bare InP(110), neutral Sb atom on P's site, periodic surface cell, 1.47 nm² by rev-vdW-DF2//r2SCAN+rVV10 (remark: r2SCAN+rVV10 missed its lab check) => E_seg(6→surface), negative = favourable -0.70 eV, segregation energy, 6th atomic layer → 2nd atomic layer (negative = favourable) -0.11 eV, segregation energy from the sixth atomic layer to the third atomic layer, negative if favourable -0.12 eV, ΔE_seg (L6 → L4), <0 favourable -0.02 eV